First-principles data

Fe6Ga3Al2V [Immm]
functional: DFT (r2SCAN)
remark: doubtful: it relaxed to a cell whose proportions differ from the given one's by over 8%
magnetic moment: 0.95 μ_B/atom